Calculations on Zr4GaN2S (space group P-6m2, hexagonal) with r2SCAN yield a density of states N(E) averaged over approximately E_F ± 0.2 eV of 0.371 states/eV per atom.

Calculations on SrCdAsI (space group R-3m, rhombohedral) with PET-OMat-S+D3(BJ) (machine-learned potential) yield a cell volume per atom of 31.9 Å3/atom.

With r2SCAN+D3(BJ), we obtain for Zr6Si2P (space group P-62m, hexagonal) a density of states N(E) averaged over approximately E_F ± 0.2 eV of 0.288 states/eV per atom.

With CHGNet 0.3.0 (machine-learned potential), we obtain for Sc2GaN3 (space group Immm, orthorhombic) (-1.2% biaxial strain in the (001) plane) a cell volume per atom of 10.8 Å3/atom.

Calculations on TeSe3O (space group P1, triclinic) (+2% biaxial strain in the (010) plane, other dimensions held) with r2SCAN50 yield a calculated band gap E_g of 4.51 eV.

With rev-vdW-DF2, we obtain for Al3N2Sb (space group P3m1, trigonal) a density of states N(E) averaged over approximately E_F ± 0.2 eV of 0.196 states/eV per atom.

Calculations on MgCd2ZnS4 (space group R3m, rhombohedral) with HSE06 yield a calculated band gap E_g of 2.56 eV.

With r2SCAN, we obtain for ZrNiSi (space group P6_3mc, hexagonal) an E_form of -0.90 eV atom⁻¹.